compound, space group, case, theory, work function [eV]
Pr4N3 (01-15) surface, #166, -, DFT (PBEsol), 2.6
Y2N, R-3m, (10-17) surface, r2SCAN+rVV10, 3.0
Ti2NbO (130) surface, #65, -, r2SCAN meta-GGA, 4.4
NbO2, P21/c, (011) surface, r2SCAN+rVV10, 3.7